{"formula": "MgNi2O3", "sg": "P-3m1", "case": "-3% biaxial strain in the (0001) plane", "xc": "PET-OMat-S (machine-learned potential)", "lowest Γ-point phonon frequency excluding acoustic modes (imaginary reported as negative) [cm⁻¹]": 167.4}
{"formula": "Ge3Si3N8", "sg": "Cc", "xc": "GGA-PBE", "CBM effective mass [m0]": 0.37}